Simulation summary

SiO2 (P6222, #180), +1.5% [1-100] uniaxial strain by r2SCAN meta-GGA => E_strain 1.276 meV atom⁻¹, axial stress under uniaxial loading (tensile positive) 2.068 GPa